AgAu(CN)$_{4}$ (P2/c)
functional: r²SCAN shifted to the HSE06 gap
principal refractive index at 589 nm (49° from a): 1.68
refractive index along the b axis at 589 nm: 1.77
index of refraction at 589 nm for light polarized 29° from the c-axis: 1.89

Rb$_{3}$K$_{2}$AuSb$_{2}$ (R$\bar{3}$m)
functional: r²SCAN+rVV10 shifted to the HSE06 gap
refractive index for 589 nm light polarised normal to the c axis: 2.87
refractive index n$_{c}$ at 589 nm: 4.37

VO$_{2}$ (Pbca)
functional: r²SCAN+U shifted to the HSE06 gap
index of refraction along a at a wavelength of 589 nm: 2.78
refractive index along the b axis at 589 nm: 3.29
refractive index n$_{c}$ at 589 nm: 3.31
lab value: VO2 (P21/c): refractive index = 2.76 (at 3400 nm), refractive index = 2.51 (at 630 nm)

K$_{2}$PbUCl$_{8}$ (P2/m)
functional: r²SCAN+U shifted to the HSE06 gap
principal refractive index at 589 nm (36° from a): 1.65
refractive index along the b axis at 589 nm: 1.74
index of refraction at 589 nm for light polarized 38° from the c-axis: 1.75

Y$_{5}$Nb$_{2}$O$_{12}$ (C2/m)
functional: r²SCAN shifted to the HSE06 gap
refractive index along the b axis at 589 nm: 0.49
refractive index n$_{c}$ at 589 nm: 1.71
RI (589 nm, ⊥ bc plane): 2.14

C$_{11}$H$_{14}$ClNO$_{3}$S (P$\bar{1}$)
functional: r²SCAN+rVV10 shifted to the HSE06 gap
index of refraction at 589 nm for light polarized 50° from the c-axis: 1.60
principal refractive index at 589 nm (31° from a): 1.75
n (λ = 589 nm, E at 26° to b): 1.82

C$_{5}$H$_{14}$N$_{2}$O$_{7}$Se$_{2}$V (P2$_{1}$)
functional: r²SCAN+rVV10 shifted to the HSE06 gap
refractive index along the b axis at 589 nm: 1.70
index of refraction at 589 nm for light polarized 24° from the c-axis: 1.71
principal refractive index at 589 nm (25° from a): 1.76

BiZrCl$_{2}$ (P$\bar{1}$)
functional: r²SCAN+rVV10 shifted to the HSE06 gap
index of refraction along a at a wavelength of 589 nm: 3.31
index of refraction at 589 nm for light polarized 39° from the c-axis: 2.56
n (λ = 589 nm, E at 50° to b): 2.81